Computed values

Formula & Symmetry & Method & Result \\
\hline
Bi$_2$O$_2$Te & I4/mmm & r2SCAN with spin-orbit coupling & E$_{inv}$ (r2SCAN, negative for inverted bands) 0.69 eV \\
CsKSn2O3 & Cm & r2SCAN, at 0 K, by one route & spontaneous polarisation 2.1 μC/cm2 \\